When a S_{Ge}-V_{Ge} pair in diamond-cubic Ge (at the measured lattice, charge +1, spin 1/2, about Cs symmetry, nucleus: Ge with 4 Ge at 2.44 to 2.48 Å, 5.85 Å from the atom with the most spin, mean of 2 alike) is calculated with HSE06 (remark: probably depends on the cell's size; sensitive to the k-mesh; rough, as it's sensitive to the k-mesh; the isotropic part lacks core polarization), the isotropic ⁷³Ge hyperfine coupling a is -10.6 MHz and the axial ⁷³Ge hyperfine coupling b (A∥ = a + 2b) is -2.27 MHz.